According to rSCAN, the cesium sodium vanadium selenide CsNa2VSe4 in #121 has an electron band mass of 1.05 m_0.
At the HSE06 hybrid DFT level, the lead magnesium selenide PbMgSe2 in #26 shows a mean atomic volume of 31.7 Å³/atom.